Computed values

C9H13N5O3 in P-1 was studied in r²SCAN+rVV10 shifted to the HSE06 gap, where its direct-transition absorption onset at α = 1 × 10⁴ cm⁻¹ equals 4.25 eV, its theoretical absorption edge offset above Eg equals 0.06 eV, its direct-transition absorption onset at α = 10 × 10⁴ cm⁻¹ equals 4.35 eV, its linear absorption coefficient (direct transitions, 589 nm) equals 0.00 per μm and its ideal PCE at 0.5 μm absorber thickness (direct transitions only) equals 0.0 %.

La(SO4)(OH) in P21/c was studied in r²SCAN shifted to the HSE06 gap, where its direct-transition absorption onset at α = 1 × 10⁴ cm⁻¹ equals 7.57 eV, its theoretical absorption edge offset above Eg equals 0.31 eV, its direct-transition absorption onset at α = 10 × 10⁴ cm⁻¹ equals 7.80 eV, its linear absorption coefficient (direct transitions, 589 nm) equals 0.00 per μm and its ideal PCE at 0.5 μm absorber thickness (direct transitions only) equals 0.0 %.

F7LaSi in P21/c was studied in r²SCAN shifted to the HSE06 gap, where its direct-transition absorption onset at α = 1 × 10⁴ cm⁻¹ equals 9.91 eV, its theoretical absorption edge offset above Eg equals 0.01 eV, its direct-transition absorption onset at α = 10 × 10⁴ cm⁻¹ equals 10.06 eV, its linear absorption coefficient (direct transitions, 589 nm) equals 0.00 per μm and its ideal PCE at 0.5 μm absorber thickness (direct transitions only) equals 0.0 %.

AsF6KPb in P3 was studied in r²SCAN shifted to the HSE06 gap with spin–orbit coupling, where its direct-transition absorption onset at α = 1 × 10⁴ cm⁻¹ equals 6.25 eV, its theoretical absorption edge offset above Eg equals 0.71 eV, its direct-transition absorption onset at α = 10 × 10⁴ cm⁻¹ equals 6.31 eV, its linear absorption coefficient (direct transitions, 589 nm) equals 0.00 per μm and its ideal PCE at 0.5 μm absorber thickness (direct transitions only) equals 0.0 %.

tetragonal BiOBr in P4/nmm was studied in r²SCAN shifted to the HSE06 gap with spin–orbit coupling, where its direct-transition absorption onset at α = 1 × 10⁴ cm⁻¹ equals 3.13 eV, its theoretical absorption edge offset above Eg equals 0.44 eV, its direct-transition absorption onset at α = 10 × 10⁴ cm⁻¹ equals 3.59 eV, its linear absorption coefficient (direct transitions, 589 nm) equals 0.00 per μm and its ideal PCE at 0.5 μm absorber thickness (direct transitions only) equals 3.2 %.

β-lead(II) oxide in Pbcm was studied in r²SCAN+rVV10 shifted to the HSE06 gap, where its direct-transition absorption onset at α = 1 × 10⁴ cm⁻¹ equals 3.26 eV, its theoretical absorption edge offset above Eg equals 0.30 eV, its direct-transition absorption onset at α = 10 × 10⁴ cm⁻¹ equals 3.58 eV, its linear absorption coefficient (direct transitions, 589 nm) equals 0.00 per μm and its ideal PCE at 0.5 μm absorber thickness (direct transitions only) equals 2.2 %.

Co2F6Zn in P-31m was studied in r²SCAN+U shifted to the HSE06 gap, where its direct-transition absorption onset at α = 1 × 10⁴ cm⁻¹ equals 4.88 eV, its theoretical absorption edge offset above Eg equals 0.21 eV, its direct-transition absorption onset at α = 10 × 10⁴ cm⁻¹ equals 7.01 eV, its linear absorption coefficient (direct transitions, 589 nm) equals 0.00 per μm and its ideal PCE at 0.5 μm absorber thickness (direct transitions only) equals 0.0 %.

Within r²SCAN shifted to the HSE06 gap, RbCdPdF6 in Imma is found to have a direct-transition absorption onset at α = 1 × 10⁴ cm⁻¹ of 3.31 eV, a theoretical absorption edge offset above Eg of 0.21 eV, a direct-transition absorption onset at α = 10 × 10⁴ cm⁻¹ of 3.35 eV, a linear absorption coefficient (direct transitions, 589 nm) of 0.00 per μm and an ideal PCE at 0.5 μm absorber thickness (direct transitions only) of 1.9 %.

BrKO2Te in P21/m was studied in r²SCAN shifted to the HSE06 gap, where its direct-transition absorption onset at α = 1 × 10⁴ cm⁻¹ equals 3.83 eV, its theoretical absorption edge offset above Eg equals 0.28 eV, its direct-transition absorption onset at α = 10 × 10⁴ cm⁻¹ equals 3.91 eV, its linear absorption coefficient (direct transitions, 589 nm) equals 0.00 per μm and its ideal PCE at 0.5 μm absorber thickness (direct transitions only) equals 0.2 %.

Within r²SCAN+rVV10 shifted to the HSE06 gap, C12H12N2O2S2Zn in Fdd2 is found to have a direct-transition absorption onset at α = 1 × 10⁴ cm⁻¹ of 3.09 eV, a theoretical absorption edge offset above Eg of 0.00 eV, a direct-transition absorption onset at α = 10 × 10⁴ cm⁻¹ of 3.17 eV, a linear absorption coefficient (direct transitions, 589 nm) of 0.00 per μm and an ideal PCE at 0.5 μm absorber thickness (direct transitions only) of 3.6 %.

CoO6U2 in P321 was studied in r²SCAN+U shifted to the HSE06 gap, where its direct-transition absorption onset at α = 1 × 10⁴ cm⁻¹ equals 3.81 eV, its theoretical absorption edge offset above Eg equals 0.23 eV, its direct-transition absorption onset at α = 10 × 10⁴ cm⁻¹ equals 4.26 eV, its linear absorption coefficient (direct transitions, 589 nm) equals 0.00 per μm and its ideal PCE at 0.5 μm absorber thickness (direct transitions only) equals 0.4 %.

BeCs2HfS4 in Fddd was studied in r²SCAN+rVV10 shifted to the HSE06 gap, where its direct-transition absorption onset at α = 1 × 10⁴ cm⁻¹ equals 4.18 eV, its theoretical absorption edge offset above Eg equals 0.29 eV, its direct-transition absorption onset at α = 10 × 10⁴ cm⁻¹ equals 4.60 eV, its linear absorption coefficient (direct transitions, 589 nm) equals 0.00 per μm and its ideal PCE at 0.5 μm absorber thickness (direct transitions only) equals 0.0 %.

Within r²SCAN+rVV10 shifted to the HSE06 gap, C13H19NO4 in P21 is found to have a direct-transition absorption onset at α = 1 × 10⁴ cm⁻¹ of 4.88 eV, a theoretical absorption edge offset above Eg of 0.04 eV, a direct-transition absorption onset at α = 10 × 10⁴ cm⁻¹ of 5.80 eV, a linear absorption coefficient (direct transitions, 589 nm) of 0.00 per μm and an ideal PCE at 0.5 μm absorber thickness (direct transitions only) of 0.0 %.

Within r²SCAN+U shifted to the HSE06 gap, CrLi2O14P4V in P1 is found to have a direct-transition absorption onset at α = 1 × 10⁴ cm⁻¹ of 3.47 eV, a theoretical absorption edge offset above Eg of 0.05 eV, a direct-transition absorption onset at α = 10 × 10⁴ cm⁻¹ of 6.37 eV, a linear absorption coefficient (direct transitions, 589 nm) of 0.00 per μm and an ideal PCE at 0.5 μm absorber thickness (direct transitions only) of 0.6 %.

F6LiMnTl2 in I4/mmm was studied in r²SCAN+U shifted to the HSE06 gap, where its direct-transition absorption onset at α = 1 × 10⁴ cm⁻¹ equals 3.15 eV, its theoretical absorption edge offset above Eg equals 0.10 eV, its direct-transition absorption onset at α = 10 × 10⁴ cm⁻¹ equals 5.96 eV, its linear absorption coefficient (direct transitions, 589 nm) equals 0.00 per μm and its ideal PCE at 0.5 μm absorber thickness (direct transitions only) equals 2.1 %.

Within r²SCAN+rVV10 shifted to the HSE06 gap, C13H16O3 in P21 is found to have a direct-transition absorption onset at α = 1 × 10⁴ cm⁻¹ of 4.88 eV, a theoretical absorption edge offset above Eg of 0.01 eV, a direct-transition absorption onset at α = 10 × 10⁴ cm⁻¹ of 5.82 eV, a linear absorption coefficient (direct transitions, 589 nm) of 0.00 per μm and an ideal PCE at 0.5 μm absorber thickness (direct transitions only) of 0.0 %.